With rev-vdW-DF2 on r2SCAN+rVV10 geometries, we obtain for the reaction Si-CH3 + H2 → Si-H + CH4 of one molecule with one Si-CH3 bond in methylated silica glass (SiCOH) with three Si atoms for every two methyl groups (simulation cell Si27C18O45H54) (single typical site: bond length 1.83 Å, Si under attack with 3 O and 1 C neighbors, departing C with 3 H and 1 Si neighbors and angles to the bond of 109°, 111° and 112°) (remark: not checked against measurements; the glass is a bond-switching model) a ΔE(free molecule + empty glass → pre-reaction complex) of -0.04 eV.
With r2SCAN + one-dimensional multiphonon theory with HSE06 coupling, we obtain for a vacancy (V_Ge) in diamond-cubic germanium [#227] (spin-polarized, total moment 1 μB at charge state -3 and 0 μB at charge state -4) (remark: one charge would lose its carrier to a band; the carrier changes its orbital on the way; depends on the cell's size; from an extrapolated curve; depends on where the coupling is taken; such values missed their lab check badly, and real capture can be far faster) an electron capture cross section by direct multiphonon emission at 300 K for the defect in charge state -3 of 1.2e-22 cm².
Calculations on ZrO2 (monoclinic, P21/c) (epitaxially strained to the (001) plane of the polar phase at +2% biaxial strain, in its own lowest-energy orientation) with r2SCAN (remark: not checked against measurements) yield a calculated electronic band gap of 4.24 eV.
With HSE06 on r2SCAN+rVV10 geometries, we obtain for monoclinic (P21/c) HfO2 with Y on 6.25% of the cation sites, Ti on 3.12% of the cation sites and compensating vacancies on 1.56% of the O sites (stress-free, one quasi-random Hf29Y2TiO63 cell) (remark: not checked against measurements) a relative energy (polar Pca2_1 phase = 0) of -65.9 meV per formula unit.
With scalar-relativistic CCSD(T), we obtain for an isolated pair of neutral Cl and Cs atoms (lowest electronic state found, spin-unrestricted) (remark: unlike r2SCAN's) a net number of unpaired electrons at 1.3 Å of 0.00.
With ωB97M-V//ωB97X-D3(BJ), we obtain for the gas-phase dissociative ionization e⁻ + BHCl → BH + Cl⁺ + 2 e⁻ (remark: not checked against measurements) a thermodynamic threshold (T = 0 K) of 17.38 eV.
Calculations on an ordered monolayer of the phosphonic acid C10H6F17O3P (R-PO(OH)2 → RPO3H* + H*, R = 1H,1H,2H,2H-perfluorodecyl, H* on a surface anion) on bare monoclinic HfO2(001) (1.9 molecules per nm², 1 per cell) with rev-vdW-DF2 (remark: not checked against measurements; protons moved, so the layer isn't quite the equation's product; includes a rearrangement of the surface; the reference surface relaxed to a lower form) yield a reaction energy per molecule relative to the uncoated surface and gas-phase molecules (negative = favorable) of -4.81 eV and a reaction energy per unit area relative to the uncoated surface and gas-phase molecules (negative = favorable) of -9.1 eV/nm².
With r2SCAN, we obtain for Pca2₁ Hf0.5Zr0.5O2 with 12.5% B on cation sites, compensated by vacancies on 3.12% of O sites (stress-free, one Hf14Zr14B4O62 SQS, most favourable unconstrained ferroelectric reversal path identified in a cell of 32 f.u.) (remark: not checked against measurements) a polarization switching barrier of 62.9 meV per formula unit.
Calculations on the bcc W(110) / Si-terminated fluorite CoSi2(111) junction (stack given from the bottom upwards, 12:7 matched surface cells, coherency strain up to 1.4%, azimuthal misorientation 24° between successive crystals' close-packed rows) with r2SCAN + Landauer transport (remark: this method missed its lab check on sharp joins of pure metals; an idealized interface) yield a specific resistance of 2.31 fΩ m², a mean reflection coefficient for electrons arriving from the bottom W layer of 64.8 %, an averaged electron reflection probability from the overlying CoSi2 side of 65.6 % and an area-normalized Landauer conductance of 0.2823 ×10¹⁵ S/m².
With ωB97M-V/SMD//B3LYP-D4 with no outer waters, we obtain for [Y(NH3)(H2O)7]3+ in water (square antiprismatic, singlet) an energy of the highest occupied molecular orbital of -11.892 eV, a LUMO eigenvalue (state may have diffuse character) of 0.228 eV, a ΔE_solv (continuum model) of -1812.4 kJ/mol and a dipole moment about the center of mass of 6.24 D.
With optB88-vdW//rev-vdW-DF2, we obtain for CH3C(C)O(a) → CH3CO(a) + C(a) on the iridium (111) surface (remark: the same calculation in rev-vdW-DF2 missed its lab check) a forward activation barrier from the adsorbed reactant of 0.71 eV.
Calculations on Al on Ga's site with added H near the interface of amorphous SiO2 on amorphous InGaZnO4 (2.6 Å into the amorphous InGaZnO4 from interface 1) with HISS (remark: one site in one model; not checked against measurements) yield a binding energy of H relative to a free H atom (positive if bound), Fermi level at the VBM of amorphous InGaZnO4 of 6.17 eV, a hydrogen binding energy (positive when bound, relative to the free atom) for a midgap Fermi level in amorphous InGaZnO4 of 4.39 eV and an energy released on binding a free H atom, with the Fermi level at the conduction-band minimum of amorphous InGaZnO4 of 2.62 eV.
Calculations on an O atom (bonded to 2 In and 1 Ga; 2.86 Å from the defect) at an O vacancy (charge +2; the missing O was bonded to 1 In and 2 Ga; nearest metals Ga at 2.1 Å, In at 2.3 Å, Ga at 2.8 Å, In at 3.4 Å and Ga at 3.4 Å) in amorphous In-Ga oxide (In:Ga = 3:1) with HSE06 on r2SCAN geometries (remark: such values missed their lab check; a learned potential made the glass; includes a lasting rearrangement of the glass) yield a ¹⁷O C_Q of 6.44 MHz.
With LDA on r2SCAN+rVV10 geometries, we obtain for an MFM capacitor at V = 0 (film: Pca21 Hf0.5Zr0.5O2 (001), both electrodes: W (110)) (film: ordered alloy of 8 cation planes, electrodes: bcc W strained to the film, interfaces: abrupt, single domain, P reference: cubic fluorite, added N at top interface: 1/2 per outermost cation, P direction: away from top interface) (remark: not checked against measurements; includes any change in the interface's reconstruction) a ΔE vs. the stoichiometric interface (ref. N2, 0 K, uncorrected) of -2.45 eV per N added.
With RPBE ΔSCF on r2SCAN+rVV10 geometries, we obtain for a P atom (in Cl2P; bonded to 2 Cl, and to 2 Si of the surface) of reacted PCl3 (split into Cl2P (on Ni and Si) and Cl (on Si)) on clean (010) face of orthorhombic NiSi (Pnma, shortest axis b) (coverage 0.89 × 10¹⁴ cm⁻²) (remark: its lab check passed, but had no case like this; the thin slab distorts; the surface is metastable, as it has a lower form; other products may be lower) a BE(P 2p3/2) relative to the Fermi edge with single-line experimental calibration of 131.10 eV.
Calculations on the gas-phase reaction Ir(mmp)3 → Ir(mmp)2 + mmp (mmp: 1-methoxy-2-methyl-2-propoxo) with PBE0-D3(BJ) yield a shortest Ir-O separation between the reactant's central atom and its leaving ligand of 2.041 angstrom, a longest Ir-O bond length to the leaving ligand in the reactant of 2.137 angstrom, a total WMBO to the leaving ligand of 0.73, a QTAIM charge of the leaving ligand in the reactant of -0.55 e and a non-ZPE-corrected dissociation energy to fragments in their unrelaxed geometries of 469 kJ/mol.
With ωB97M-V//ωB97X-D3(BJ), we obtain for gaseous MgBr2 (name: magnesium dibromide) a vertical IE of 10.73 eV.
Calculations on the gas-phase reaction ReH(CO)5 → Re(CO)5 + H with PBE0-D3(BJ) yield an interatomic distance from rhenium to the hydrogen atom of the leaving ligand in the reactant of 1.726 angstrom, a total WMBO to the leaving ligand of 0.51, a compliance-based force constant of the bond that breaks of 209 N/m, a QTAIM charge of the leaving ligand in the reactant of -0.28 e and a non-ZPE-corrected dissociation energy to fragments in their unrelaxed geometries of 314 kJ/mol.
With r2SCAN-D4//PBE0-D3(BJ), we obtain for the gas-phase reaction Ni(mmp)2 → Ni(mmp) + mmp (mmp: 1-methoxy-2-methyl-2-propoxo) (remark: not checked against measurements) a bond dissociation energy at 298 K (as an enthalpy) of 417.2 kJ/mol.
Calculations on the vacancy–vacancy complex (V_In–V_P) in ZB indium phosphide (charge +1, spin 1/2, about Cs symmetry, nucleus: P with 3 In at 2.51 to 2.53 Å, 3.98 Å from the atom with the most spin, mean of 2 alike) with DD-PBE0 on HSE06 geometries yield an atomic spin population (Voronoi partitioning) of 0.032 electrons.
With transition-state theory on optB88-vdW//r2SCAN+rVV10, we obtain for MoCl5 adsorbed on a full inhibitor layer of 3-hexyne (bound by hexyne + H* → C6H11*; 2.7 per nm²) on OH-terminated amorphous TiO2 (4.1 OH nm⁻²) (simulation cell cross-section 1.46 nm²) (remark: not checked against measurements; one patch of a glass that a learned potential made; with estimated vibrations) an Arrhenius Ea for molecular desorption at 400 °C of 0.91 eV, a log10(k_des/s⁻¹) for molecular desorption at 250 °C of 9.7, a log10(k_des/s⁻¹) for molecular desorption at 400 °C of 11.7 and a log10(k_des/s⁻¹) for molecular desorption at 550 °C of 13.0.
With r2SCAN-D4//ωB97X-D3(BJ), we obtain for the gas-phase dissociative electron attachment e⁻ + InMe(vinyl) → In(vinyl)⁻ + CH3 (remark: not checked against measurements) a thermodynamic threshold (T = 0 K) of 0.64 eV.
With r2SCAN, we obtain for a Zn atom (bonded to 4 O at 1.94 to 1.99 Å) in amorphous InGaZnO4 (defect-free, quenched sample 6) (remark: such values missed their lab check; a learned potential made the glass) an electric quadrupole interaction constant C_Q(⁶⁷Zn) of -13.8 MHz and an EFG asymmetry parameter η of 0.31.
With LAK ΔSCF on r2SCAN geometries, we obtain for the O atom (of those within 4 Å) whose 1s level changes most at an O vacancy holding one H (charge -1; with two electrons trapped on metals) in amorphous In-Ga-Zn oxide (In:Ga:Zn = 10:1:1) (remark: not checked against measurements; a learned potential made the glass; without the cell's charged background, about 0.2 eV higher per unit of positive charge; most sites may ionize in a larger cell; some sites include a lasting rearrangement of the glass; most sites are probably less stable than at charge +1) an O 1s BE shift vs. the defect-free film's O mean (average of 9 sites) of -0.23 eV, an O 1s core-level binding energy shift relative to the O average in the defect-free film (minimum over 9 sites) of -0.80 eV and a maximum ΔEB(O 1s) over 9 sites, referenced to the mean for O in the defect-free film of 0.27 eV.
With r2SCAN, we obtain for S replacing Ni at the Σ11 (113)[1-10] STGB in fluorite-structure NiSi2 (1 solute atom per 0.72 nm²) (remark: not checked against measurements) a Rice-Wang strengthening energy per solute atom (positive = strengthening, negative = embrittling), solute in its most stable site on either fracture surface of -2.10 eV, a Δ(2γ_int), solute at its most stable site on either fracture surface of -0.47 J m-2 and a segregation energy at the free surface for the solute in its preferred site on either fracture surface, zero at a substitutional site in bulk NiSi2 (negative = segregates) of -4.09 eV.
Calculations on scandium trialuminide (Al3Sc) [#221] with r2SCAN (remark: not checked against measurements) yield a bulk ballistic G/A along [100] (T = 300 K) of 0.581 ×10¹⁵ S/m².
Calculations on the reaction O-[C4H12NSi]* + WF6 → O-WF5* + [C4H12NSi]F at a full inhibitor layer of bis(dimethylamino)dimethylsilane (bound by SiMe2(NMe2)2 + H* → SiC4H12N* + C2H7N; 2.1 per nm²) on OH-terminated amorphous SiO2 (4.1 OH nm⁻²) (1.45 nm² slab cell, gas phase at 10 Pa) with transition-state theory on r2SCAN+rVV10 (remark: not checked against measurements; one patch of a glass that a learned potential made; the slab has a lower form; with estimated vibrations) yield a log10(ν / s⁻¹) of the reaction out of the adsorbed state at 400 °C of 10.5 and a log10 of the forward rate constant from the adsorbed state (s⁻¹) at 400 °C of -0.7.
With r2SCAN+rVV10, we obtain for bis(ethylcyclopentadienyl)ruthenium adsorbed on a full inhibitor layer of 3-hexyne (bound by hexyne → C6H9* + ½ H2; 3.3 per nm²), less one molecule per cell, on bare Mo(110) (1.54 nm² cell) a smallest separation between an C atom of the molecule and an H atom of an inhibitor of 2.54 angstrom, a precursor Ru height above the top non-hydrogen atom of the undisturbed layer of 2.6 angstrom and a net charge of the adsorbed molecule by Bader charge analysis of -0.01 e.
Calculations on the band of the antisymmetric Si-N stretch of NH bonded to two Si (one mode per cell) at the reacting site after the step N-H* + SiMe3Cl → N-SiMe2Cl* + CH4 on β-Si3N4(0001) with 6.0 NH2/nm² and 6.0 NH/nm² (supercell cross-section 1.5 nm²) with rev-vdW-DF2 (remark: the product may have lower forms) yield an average length of the bonds undergoing the stretching vibration of 1.718 angstrom.
Calculations on gaseous MoO3 with PBE0-D3(BJ) yield a Mo-O bond length (central atom to ligand) of 1.690 angstrom, an intrinsic atomic orbital charge on the central Mo of 1.71 e and a central-atom Mo charge from Bader charge analysis of 2.53 e.
Calculations on the gas-phase dissociative electron attachment e⁻ + InMe(SiMe3) → InMe + SiMe3⁻ with CCSD(T)//ωB97X-D3(BJ) (remark: not checked against measurements) yield a thermodynamic threshold (T = 0 K) of 0.12 eV.
Calculations on oxygen vacancy (V_O) in amorphous indium zinc oxide with In:Zn = 1:5 (average over 8 sites, each O site surrounded by 1 In + 3 Zn) with HSE06 (remark: a learned potential made the glass; probably too shallow; leaves out levels buried in the valence band; some of its traps are shallow in r2SCAN, and may ionise in a larger cell) yield a filled KS defect level vs. CBM, q = 0 of -0.86 eV.